[HSE12+SOC] tetragonal IrRhGe4 in I4_1/amd, (110)-oriented surface, 4.2 Å film (remark: doubtful: it includes the strain energy of another functional's geometry): specific surface energy = 1.08 J/m2
[optB88-vdW] rhombohedral As10Te3 in R-3m: DOS near E_F (about ±0.4 eV) = 0.170 states/eV per atom
[r2SCAN+SOC] rhombohedral Mg9LaY2 in R-3m, Sr(La), 1 in 4: DOS near E_F (about ±0.4 eV) = 0.792 states/eV per atom
[r2SCAN+rVV10] GeSb2Se4 in R3m, neutral Se interstitial, 28-atom cell, from the pure elements (remark: doubtful: it includes the strain energy of another functional's geometry): formation energy = 1.55 eV
[DFT (r2SCAN)] β-MgMoO4, Ni(Mo) (site 2 of 2), 1 in 4: total spin moment per cell = 4 Bohr magnetons, largest single-site spin moment (m_max) = 1.359 Bohr magnetons
[hybrid DFT (HSE06)] NaSrAs in F-43m, neutral Li interstitial, 24-atom cell, from the pure elements (remark: doubtful: it includes the strain energy of another functional's geometry): formation energy = 0.98 eV
[DFT (PBEsol)] NbVS5 in P21/m, Ta substituting for V, 1 in 4: DOS near E_F (about ±0.4 eV) = 0.287 states/eV per atom, spin polarisation in the vicinity of the Fermi level = 19.92 %, total spin moment per cell = 5.537 Bohr magnetons, largest single-site spin moment (m_max) = 1.852 Bohr magnetons
[hybrid DFT (HSE06)] tetragonal ScIrAu2 in P4/mmm, V(Sc)⁰, 32-atom cell: DOS near E_F (about ±0.4 eV) = 0.275 states/eV per atom